Cu6 O8 Sc1 (Fm-3m, No. 225) by r2SCAN => electrons per atom (filled shells, Cu 3d) 9.2, band centre from the Fermi level (filled shells, Cu 3d) -3.09 eV, electrons per atom (filled shells, Sc 3d) 1.1, band centre from the Fermi level (filled shells, Sc 3d) -4.22 eV, electrons per atom (filled shells, O 2p) 5.1, band centre from the Fermi level (filled shells, O 2p) -4.31 eV
Am2 O7 Sr1 Ti2 (I4/mmm, No. 139) by r2SCAN+U => electrons per atom (filled shells, O 2p) 4.9, band centre from the Fermi level (filled shells, O 2p) -5.29 eV